First-principles data

We ran PBEsol on cubic In2Cu6N [Fm-3m, no. 225] (at the lattice parameters of Ni6In2N) and found that its density of states within about 0.2 eV of the Fermi level is 0.475 states/eV per atom.
When orthorhombic RuMo [Pmma, no. 51] is calculated with HSE06, the density of states within about 0.2 eV of the Fermi level is 0.846 states/eV per atom.
When tetragonal Ga4PtZn3 [P4/mmm, no. 123] is calculated with r2SCAN, the density of states within about 0.2 eV of the Fermi level is 0.348 states/eV per atom.
We ran r2SCAN on tetragonal LiBa2 [I4/mcm, no. 140] and found that its density of states within about 0.2 eV of the Fermi level is 1.546 states/eV per atom, its Drude plasma energy (mean over directions) is 2.326 eV, its Drude plasma energy (in the basal plane) is 2.369 eV, its Drude plasma energy (along c) is 2.239 eV, its resistivity times mean free path, ρλ (mean over directions) is 26.11 10⁻¹⁶ Ω m² and its resistivity times mean free path, ρλ (in the basal plane) is 26.01 10⁻¹⁶ Ω m².
We ran HSE06 on CaCo2Ge2 [I4/mmm] (on the lattice of BaCo2Ge2) and found that its density of states within about 0.2 eV of the Fermi level is 0.204 states/eV per atom.
We ran HSE06 on orthorhombic AlV5 [Cmmm, no. 65] and found that its density of states within about 0.2 eV of the Fermi level is 0.592 states/eV per atom.
When trigonal AlGa2N2P [P3m1, no. 156] is calculated with HSE06, the density of states within about 0.2 eV of the Fermi level is 0.043 states/eV per atom.
We ran HISS on NbAl3 [P4/mmm] and found that its density of states within about 0.2 eV of the Fermi level is 0.309 states/eV per atom and its mean Fermi velocity is 7.778 10⁵ m/s.
When tetragonal CuPt2Ti [I4/mmm, no. 139] is calculated with vdW-DF3-opt2, the density of states within about 0.2 eV of the Fermi level is 0.439 states/eV per atom and the mean Fermi velocity is 4.852 10⁵ m/s.
We ran HISS on tetragonal Al3Rh2 [I4/mmm, no. 139] and found that its density of states within about 0.2 eV of the Fermi level is 0.449 states/eV per atom.
We ran r2SCAN on cubic Rh2Zn [Fd-3m, no. 227] and found that its density of states within about 0.2 eV of the Fermi level is 0.996 states/eV per atom.
We ran PBEsol on Hf2CoN [Cmcm] and found that its density of states within about 0.2 eV of the Fermi level is 0.703 states/eV per atom.